Computed values

InN (indium mononitride) (space group P63mc, #186), Tl_In at the (0001) I1 stacking fault, charge state 0 / HSE06 on r²SCAN geometries (remark: not checked against measurements) / segregation energy (on the site nearest the fault plane, negative if bound): -0.016 eV / segregation energy (on the lowest site near the fault, negative if bound): -0.025 eV
Si (elemental silicon), point defect Te_Si, charge state +1, 1 unpaired electron / r2SCAN / distance from Te to Si (the nearest Si): 2.63 Å / distance from Te to Si (the 2nd to 4th nearest Si): 2.66 Å
the reaction SiHF3* → SiHF2* + F* on Si-terminated PtSi(011) (axes b < a < c) / rev-vdW-DF2 (remark: this method missed its lab check) / activation barrier from the adsorbed reactant: 0.81 eV / energy of the transition state relative to the gas-phase reactant: 0.59 eV
perovskite modification of KNbO3, (001) film at +3% biaxial strain, space group Amm2, pseudocubic axes a ≤ b, single domain at 0 K and fixed strain / PBEsol (remark: the same calculation in r2SCAN+rVV10 missed its lab check; the cell is polar, so this may be a frozen ferroelectric's response) / permittivity between fields of ±1 MV/cm (normal to the film): 58.1 / polarization induced by 1 MV/cm (normal to the film): 5.06 μC/cm² / energy density stored at 1 MV/cm (normal to the film): 2.49 J/cm³